Simulation summary

Sb2Te3 (Pnma); r²SCAN+D4; ρ 6.11 g/cm3; decomposition energy ΔEd (compound minus competing phases) 29 meV/atom [experimental value: Sb2Te3 (R-3m): density 6.5 g/cm³ (300 K)]